r2SCAN meta-GGA predicts that ScAuHg [P4/mmm] has a D_calc of 12.37 g/cm³, an average nearest-neighbor distance ⟨dNN⟩ of 2.935 angstrom, a unit-cell parameter a of 3.630 angstrom, a c-axis length of 9.016 angstrom and a Hg-site bond length averaged over the 10 nearest neighbours of 2.999 angstrom.
r2SCAN meta-GGA gives Rh₂Al₂Si [P3̄m1] a D_calc of 6.471 g/cm³, an average nearest-neighbor distance ⟨dNN⟩ of 2.494 angstrom, a unit-cell parameter a of 4.057 angstrom, a c-axis length of 5.182 angstrom and a Rh-site bond length averaged over the 11 nearest neighbours of 2.616 angstrom.
r2SCAN+D3(BJ) predicts that HfTiV2Se2Te6 [P1] has a D_calc of 6.623 g/cm³, an average nearest-neighbor distance ⟨dNN⟩ of 2.627 angstrom, a unit-cell parameter a of 7.417 angstrom, a lattice parameter b of 7.425 angstrom, a c-axis length of 7.495 angstrom and a V-site bond length averaged over the 6 nearest neighbours of 2.684 angstrom.
HSE06 hybrid DFT gives SrPb₄Te₂Se₃ [Cm] a D_calc of 7.309 g/cm³, an average nearest-neighbor distance ⟨dNN⟩ of 3.094 angstrom, a unit-cell parameter a of 14.16 angstrom, a lattice parameter b of 6.380 angstrom, a c-axis length of 10.01 angstrom and an angle between the a and c axes of the conventional cell of 135.0 deg.